| Formula | System | Theory | Remark | Transition level ε(1+/1-) measured down from the CBM [eV] | (+1/-1) charge transition level below the conduction band minimum, after any downhill hop in each charge state [eV] |
|---|---|---|---|---|---|
| interstitial H in amorphous InGaZnO4 (cooled at 3 K/ps) | mean over sites | HISS | a learned potential made the glass; not checked against measurements; some of its traps are shallow in r2SCAN, and may ionise in a larger cell | -0.47 | -0.45 |